1. rutile GeO<sub>2</sub> [P4<sub>2</sub>/mnm, no. 136], arsenic–hydrogen complex (As<sub>Ge</sub>–H<sub>i</sub>), in its lowest form at each charge: r²SCAN (remark: not checked against measurements) defect relaxation volume for q = 0 13.0 Å3, biaxial strain coefficient of the formation energy, (001) plane, tensile strain positive, charge state q = 0 -221 meV/%, strain sensitivity of the defect formation energy under [100] uniaxial tensile stress, signed minimum over orientations (q = 0) -95 meV/%, strain derivative of the defect formation energy for uniaxial stress along [100] (tensile strain positive), charge state 0, maximum over defect orientations -22 meV/%